DFT results

compound	system	functional	remark	result
reaction Ru(cod)(CO)3* + O* → Ru(cyclo[CCH2CH2CHCHCH2CH2CH])(CO)3* + OH* on Ru(0001)	cod: 1,5-cyclooctadiene	harmonic transition-state theory on rev-vdW-DF2	this method missed its lab check on barriers; a ligand is bound by another atom than usual; only an estimate, as no saddle converged	log10 k_fwd (s⁻¹ per site, unit coverages) at 200 °C -5.5; log10 k_fwd (s⁻¹ per site, unit coverages) at 300 °C -2.0; log10 k_fwd (s⁻¹ per site, unit coverages) at 400 °C 0.5; log10 of the reverse rate coefficient in s⁻¹ per surface site at 300 °C, for unit coverages of the reacting species -1.8
O-precovered Rh(111) (9.9 × 10¹⁴ O cm⁻²): O₂* → 2 O*	slab cell with a surface area of 1.01 nm²	harmonic transition-state theory on RPBE//rev-vdW-DF2	the layer rearranges into a higher form than its reference, and a lower one may exist; the search may have missed a lower arrangement of the layer; the reactant is unbound in this method, so this means little	log10 of the forward rate coefficient in s⁻¹ at 200 °C 5.2; log10 of the forward rate coefficient in s⁻¹ at 300 °C 6.6; log10 of the forward rate coefficient in s⁻¹ at 400 °C 7.5
reaction Ir(cyclo[CCH2CH2CHCHCH2CH2CH])(MeCp)* → Ir(MeCp)* + cyclo[CCH2CH2CHCHCH2CH2CH]* on Ir(111)	-	harmonic transition-state theory on rev-vdW-DF2	this method missed its lab check on barriers; only an estimate, as no saddle converged	log10 of the forward rate coefficient in s⁻¹ at 200 °C -4.5; log10 of the forward rate coefficient in s⁻¹ at 300 °C -1.2; log10 of the forward rate coefficient in s⁻¹ at 400 °C 1.1; log10 of the reverse rate coefficient in s⁻¹ per surface site at 300 °C, for unit coverages of the reacting species -2.5
reaction Mo(N(CH3)2)4* + O* → Mo(CH3NCH2)(N(CH3)2)3* + OH* on Mo(110)	-	harmonic transition-state theory on r2SCAN+rVV10//rev-vdW-DF2	the same calculation in rev-vdW-DF2 missed its lab check on barriers	log10 k_fwd (s⁻¹ per site, unit coverages) at 200 °C 1.3; log10 k_fwd (s⁻¹ per site, unit coverages) at 300 °C 3.4; log10 k_fwd (s⁻¹ per site, unit coverages) at 400 °C 4.9; log10 of the reverse rate coefficient in s⁻¹ per surface site at 300 °C, for unit coverages of the reacting species 1.6